First-principles data

Crystal	Symmetry	Method	Result	experiment
Ca2FeTeO6	P-1	r²SCAN+U shifted to the HSE06 gap	refractive index (589 nm, 22° from c) 2.00; n(589 nm, E nearly ⊥ ac) 2.02; RI at 589 nm (vibration direction 21° from a) 2.04	-
lithium iron fluoride Li₂FeF₆	P4₂/mnm	r²SCAN+U shifted to the HSE06 gap	ordinary-ray index of refraction at a wavelength of 589 nm 1.67; refractive index for 589 nm light polarised parallel to the c-axis 1.84	-
strontium nickel fluoride Sr₂NiF₆	P4₂/mnm	r²SCAN+U shifted to the HSE06 gap	ordinary-ray index of refraction at a wavelength of 589 nm 1.45; refractive index for 589 nm light polarised parallel to the c-axis 1.47	-
Pu(SeO₃)₂	P2₁/c	r²SCAN shifted to the HSE06 gap	refractive index approximately perpendicular to (001) at a wavelength of 589 nm 2.05; RI at 589 nm (vibration direction 3° from a) 2.15; refractive index n along [010] at λ = 589 nm 2.15	-
lithium cobalt chromium oxide LiCoCrO₄	C2/c	r²SCAN+U shifted to the HSE06 gap	refractive index (589 nm, 55° from c) 2.89; RI at 589 nm (vibration direction 11° from a) 3.29; refractive index n along [010] at λ = 589 nm 3.41	-
rubidium gadolinium beryllium selenide RbGdBeSe₃	Cmcm	r²SCAN+rVV10 shifted to the HSE06 gap	refractive index along the a axis at 589 nm 2.45; refractive index n along [010] at λ = 589 nm 2.28; refractive index for 589 nm light polarised parallel to the c-axis 2.44	-
Rb2LiMnBr5	Cmc21	r²SCAN+U+rVV10 shifted to the HSE06 gap	refractive index along the a axis at 589 nm 1.78; refractive index n along [010] at λ = 589 nm 1.78; refractive index for 589 nm light polarised parallel to the c-axis 1.76	-
yttrium cobalt aluminum oxide Y₂CoAlO₆	P2₁/c	r²SCAN+U shifted to the HSE06 gap	refractive index approximately perpendicular to (001) at a wavelength of 589 nm 2.10; RI at 589 nm (vibration direction 9° from a) 2.13; refractive index n along [010] at λ = 589 nm 2.13	-
Hg₃Nb₂(SO₄)F₁₀	Fdd2	r²SCAN+rVV10 shifted to the HSE06 gap	refractive index along the a axis at 589 nm 2.11; refractive index n along [010] at λ = 589 nm 2.12; refractive index for 589 nm light polarised parallel to the c-axis 1.80	-
silver nickel scandium fluoride AgNiScF₆	P3̄1c	r²SCAN+U shifted to the HSE06 gap	ordinary-ray index of refraction at a wavelength of 589 nm 1.55; refractive index for 589 nm light polarised parallel to the c-axis 1.53	-
BaSe₂S	Cc	r²SCAN+rVV10 shifted to the HSE06 gap	refractive index n along [010] at λ = 589 nm 2.39; refractive index (589 nm, 8° from c) 2.59; refractive index at 589 nm for light polarized almost perpendicular to the bc plane 3.00	-
sodium cadmium manganese chloride Na₂CdMnCl₆	R3	r²SCAN+U shifted to the HSE06 gap	ordinary-ray index of refraction at a wavelength of 589 nm 1.78; refractive index for 589 nm light polarised parallel to the c-axis 1.77	-
PtSe2Br2	C2/m	r²SCAN+rVV10 shifted to the HSE06 gap	RI at 589 nm (vibration direction 21° from a) 3.47; refractive index n along [010] at λ = 589 nm 4.77; refractive index (589 nm, 13° from c) 5.31	-
Bi2Te3	P-3m1	r²SCAN+rVV10 shifted to the HSE06 gap	ordinary-ray index of refraction at a wavelength of 589 nm 7.12; refractive index for 589 nm light polarised parallel to the c-axis 7.59	Bi2Te3 (phase not stated): refractive index = 9.2 (single crystal, in the basal plane, over 8-14 um wavelength), refractive index = 9.2 (mean over infrared transmission region)
MgTiSn(PO₄)₃	R3c	r²SCAN+U shifted to the HSE06 gap	ordinary-ray index of refraction at a wavelength of 589 nm 1.68; refractive index for 589 nm light polarised parallel to the c-axis 1.70	-
C8H20N2O4	P-1	r²SCAN+rVV10 shifted to the HSE06 gap	refractive index (589 nm, 10° from c) 1.50; refractive index at 589 nm in a direction 50° from the b axis 1.56; RI at 589 nm (vibration direction 37° from a) 1.64	-
Fr₂GeF₆	P3̄m1	r²SCAN shifted to the HSE06 gap	ordinary-ray index of refraction at a wavelength of 589 nm 1.53; refractive index for 589 nm light polarised parallel to the c-axis 1.52	-
Cs₆H₃Br₂Cl	C2/m	r²SCAN+rVV10 shifted to the HSE06 gap	refractive index n along [010] at λ = 589 nm 1.67; RI at 589 nm (vibration direction 48° from a) 1.68; refractive index (589 nm, 34° from c) 1.69	-
KUI₂Br₈	P1̄	r²SCAN+rVV10 shifted to the HSE06 gap	refractive index (589 nm, 34° from c) 1.97; RI at 589 nm (vibration direction 27° from a) 2.03; refractive index at 589 nm in a direction 39° from the b axis 2.88	-
cesium copper zinc fluoride CsCuZnF₆	P312	r²SCAN shifted to the HSE06 gap	ordinary-ray index of refraction at a wavelength of 589 nm 1.57; refractive index for 589 nm light polarised parallel to the c-axis 1.53	-
Bi2MgTiO6	P4mm	r²SCAN shifted to the HSE06 gap	ordinary-ray index of refraction at a wavelength of 589 nm 2.52; refractive index for 589 nm light polarised parallel to the c-axis 2.32	-
Na₂TlAsBr₆	R3	r²SCAN+rVV10 shifted to the HSE06 gap	ordinary-ray index of refraction at a wavelength of 589 nm 2.31; refractive index for 589 nm light polarised parallel to the c-axis 2.33	-
CeBiO₂Cl₂	P4mm	r²SCAN+U shifted to the HSE06 gap	ordinary-ray index of refraction at a wavelength of 589 nm 2.20; refractive index for 589 nm light polarised parallel to the c-axis 2.12	-
rubidium rhenium fluoride Rb₂ReF₇	C2/c	r²SCAN shifted to the HSE06 gap	refractive index along the a axis at 589 nm 1.52; refractive index n along [010] at λ = 589 nm 1.56; n(589 nm, E ⊥ ab) 1.56	-